First-principles data

Within hybrid DFT (HSE06), BaSbAs [P3m1] (remark: doubtful) is found to have an average Fermi velocity of 6.016 10⁵ m/s.
Within N12, ZnGa2Te2Se2 [C2] (remark: doubtful) is found to have an effective mass of electrons of 0.21 m_0.
Y3AgAl5 [P-62m] was studied in PET-MAD-S 1.6 (machine-learned potential), where its ΔHf equals -0.53 eV per atom.
Within DFT-PBEsol, Tl2Au4SbBi [Fmmm] (remark: doubtful) is found to have a N(E) within ~0.2 eV of EF of 0.426 states/eV per atom.
Within MACE-MPA-0 (machine-learned potential), SrZn3O4 [Pm-3m] is found to have a frequency of the lowest Γ-point optical mode (negative values denote imaginary frequencies) of -173.0 cm⁻¹.
Within DFT (r2SCAN), Sr2Ag2MgO2Se2 [I4/mmm] is found to have a harmonic average of the effective mass of holes over crystal directions of 0.513 m_0.
Within DSH, CdHgZn2Te4 [P3m1] is found to have a calculated bandgap of 1.39 eV.
Within DFT-PBEsol, Zr3Co4Ge4 [Immm] is found to have a V/N of 14.5 Å3/atom.